Calculations on hexagonal NaBC (P63/mmc, #194) with GW (G0W0 from r²SCAN) yield a computed energy band gap of 1.97 eV.
Calculations on monoclinic AlTaO4 (P2/c, #13) with GW (G0W0 from r²SCAN) yield a computed energy band gap of 5.96 eV.
Calculations on tetragonal CsBaLaF6 (I4mm, #107) with r2SCAN yield a computed energy band gap of 5.47 eV.
With DD-r²SCANH with spin-orbit coupling, we obtain for rhombohedral CsBr3 (R-3m, #166) a computed energy band gap of 4.17 eV.